First-principles data

compound  symmetry  system  functional  result
Al3B3As4Sb2  No. 156  Zn at the Al position (site 3 of 3), 8.33% Zn doping  PBEsol  unit cell dimension a 3.770 Å; unit-cell edge length c 19.21 Å; ⟨dNN⟩ (dopant site, 4-fold coordination) 2.368 Å; per-atom volume change ΔV/V0 -0.110 %
intermetallic PdNi6  No. 166  Co at the Ni position (site 2 of 3), 4.17% Co doping  PBEsol  unit cell dimension a 2.521 Å; unit-cell edge length c 42.47 Å; ⟨dNN⟩ (dopant site, 12-fold coordination) 2.477 Å; per-atom volume change ΔV/V0 0.055 %
La2Ir4GeSi3  No. 115  -  r²SCAN  unit cell dimension a 4.227 Å; unit-cell edge length c 9.990 Å
intermetallic MgPt2Zn2Ga2  No. 166  Pd at the Pt position, 1 out of 8  r²SCAN  unit cell dimension a 4.329 Å; unit-cell edge length c 20.52 Å; ⟨dNN⟩ (dopant site, 11-fold coordination) 2.734 Å; per-atom volume change ΔV/V0 -0.141 %
Cr3Ge (chromium germanide)  No. 223  Ni at the Cr position, 1 out of 24  r²SCAN  unit cell dimension a 4.547 Å; ⟨dNN⟩ (dopant site, 14-fold coordination) 2.652 Å; per-atom volume change ΔV/V0 0.054 %
Ga5AlP4Sb2  Pmm2  Se substituting for Sb, 1 in 8  r²SCAN  unit cell dimension a 3.999 Å; lattice constant b 12.11 Å; unit-cell edge length c 5.639 Å; ⟨dNN⟩ (dopant site, 4-fold coordination) 2.557 Å; per-atom volume change ΔV/V0 -0.679 %
In3Ga5As7Sb  No. 1  -  r²SCAN  unit cell dimension a 4.150 Å; lattice constant b 9.288 Å; unit-cell edge length c 11.09 Å
TiPtS3Se  No. 156  Sb at the S position (site 3 of 3), 1 out of 12  r²SCAN+D3(BJ)  unit cell dimension a 3.553 Å; unit-cell edge length c 10.86 Å; ⟨dNN⟩ (dopant site, 3-fold coordination) 2.824 Å; per-atom volume change ΔV/V0 -0.467 %
Ni6SiSb  No. 123  -  r²SCAN  unit cell dimension a 3.595 Å; unit-cell edge length c 7.110 Å
CsHO  No. 62  K at the Cs position, 1 out of 16  HSE06  unit cell dimension a 4.492 Å; lattice constant b 4.380 Å; unit-cell edge length c 11.67 Å; ⟨dNN⟩ (dopant site, 11-fold coordination) 3.089 Å; per-atom volume change ΔV/V0 -1.229 %
Zn2WO4 (zinc tungsten oxide)  No. 15  -  r²SCAN  unit cell dimension a 7.925 Å; lattice constant b 10.90 Å; unit-cell edge length c 4.787 Å; crystal density 6.721 g/cm3; mean nearest-neighbour (NN) spacing 1.872 Å; lattice angle β of the conventional cell 115.2 degrees
Mn3Al9Si  P63/mmc  Cd substituting for Al (13-fold site), 1 in 18  r²SCAN  unit cell dimension a 7.490 Å; unit-cell edge length c 7.758 Å; ⟨dNN⟩ (dopant site, 13-fold coordination) 2.869 Å; per-atom volume change ΔV/V0 1.620 %